DFT results

Q: What does r2SCAN give for tetragonal ScRhIn2 in I4/mmm?
A: The mean Bader basin volume (Sc) is 11.5 Å³, the mean Bader basin volume (Rh) is 20.7 Å³ and the mean Bader basin volume (In) is 23.2 Å³.

Task: estimate the r2SCAN result for orthorhombic HfCrB4 in Pbam.
Answer: mean Bader basin volume (Hf) 11.4 Å³, mean Bader basin volume (Cr) 8.7 Å³ and mean Bader basin volume (B) 8.3 Å³

Q: What does r2SCAN give for Nd2Co3Al9 in Cmcm?
A: The mean Bader basin volume (Nd) is 19.3 Å³, the mean Bader basin volume (Co) is 25.5 Å³ and the mean Bader basin volume (Al) is 12.3 Å³.

Task: estimate the r2SCAN result for tetragonal V2Ni9Sn in P4/mmm.
Answer: mean Bader basin volume (V) 9.2 Å³, mean Bader basin volume (Ni) 11.6 Å³ and mean Bader basin volume (Sn) 14.8 Å³

Q: What does r2SCAN+rVV10 give for tetragonal K3In5Se8 in P422?
A: The mean Bader basin volume (K) is 20.1 Å³, the mean Bader basin volume (In) is 21.2 Å³ and the mean Bader basin volume (Se) is 34.6 Å³.

Task: estimate the r2SCAN+rVV10 result for TaNbTe4 in P1.
Answer: mean Bader basin volume (Ta) 16.1 Å³, mean Bader basin volume (Nb) 15.3 Å³ and mean Bader basin volume (Te) 32.1 Å³

Task: estimate the r2SCAN result for orthorhombic Sr2BeUS5 in Cmc21.
Answer: mean Bader basin volume (Sr) 18.7 Å³, mean Bader basin volume (Be) 2.3 Å³, mean Bader basin volume (U) 19.4 Å³ and mean Bader basin volume (S) 30.5 Å³

Q: What does r2SCAN give for TlScIn2F6 in R-3?
A: The mean Bader basin volume (Tl) is 29.7 Å³, the mean Bader basin volume (Sc) is 8.2 Å³, the mean Bader basin volume (In) is 28.7 Å³ and the mean Bader basin volume (F) is 15.3 Å³.

Task: estimate the r2SCAN result for cubic Sc3CSb in Pm-3m.
Answer: mean Bader basin volume (Sc) 11.7 Å³, mean Bader basin volume (C) 17.6 Å³ and mean Bader basin volume (Sb) 39.4 Å³

Q: What does r2SCAN give for orthorhombic Sr2Ni4Ga3 in Cmce?
A: The mean Bader basin volume (Sr) is 17.1 Å³, the mean Bader basin volume (Ni) is 16.4 Å³ and the mean Bader basin volume (Ga) is 17.4 Å³.

Q: What does r2SCAN give for orthorhombic UFeAl in Amm2?
A: The mean Bader basin volume (U) is 21.3 Å³, the mean Bader basin volume (Fe) is 19.0 Å³ and the mean Bader basin volume (Al) is 11.7 Å³.

Q: What does r2SCAN give for monoclinic ScTa5C6 in C2/m?
A: The mean Bader basin volume (Sc) is 8.3 Å³, the mean Bader basin volume (Ta) is 10.8 Å³ and the mean Bader basin volume (C) is 12.0 Å³.

Task: estimate the r2SCAN result for orthorhombic Hf2Ir5Ga in Pbam.
Answer: mean Bader basin volume (Hf) 11.0 Å³, mean Bader basin volume (Ir) 17.9 Å³ and mean Bader basin volume (Ga) 11.4 Å³

Q: What does r2SCAN+rVV10 give for monoclinic Ba2ScNpS6 in P21/c?
A: The mean Bader basin volume (Ba) is 26.7 Å³, the mean Bader basin volume (Sc) is 10.0 Å³, the mean Bader basin volume (Np) is 17.6 Å³ and the mean Bader basin volume (S) is 29.2 Å³.

Q: What does r2SCAN+U give for Li2Fe2Mo3O12 in Pbcn?
A: The mean Bader basin volume (Li) is 3.3 Å³, the mean Bader basin volume (Fe) is 9.7 Å³, the mean Bader basin volume (Mo) is 11.4 Å³ and the mean Bader basin volume (O) is 18.0 Å³.

Q: What does r2SCAN+rVV10 give for Ba3Sr3Sb2As4 in P-62m?
A: The mean Bader basin volume (Ba) is 30.9 Å³, the mean Bader basin volume (Sr) is 21.6 Å³, the mean Bader basin volume (Sb) is 50.4 Å³ and the mean Bader basin volume (As) is 41.4 Å³.